Simulation summary

* hexagonal iron monoselenide in #194: r²SCAN formation energy from the elements -0.26 eV atom⁻¹ [expt.: formation enthalpy -75 kJ/mol, or -0.39 eV/atom (NiAs type, 298 K)]
* Fe5SiB2(110) in #140: r²SCAN surface energy σ 2.43 J/m2
* Tl2SnGeTe4 in I-42m: r²SCAN volume per atom 33.7 Å³/atom
* MgGa2O2 in #164: r²SCAN volume per atom 12.2 Å³/atom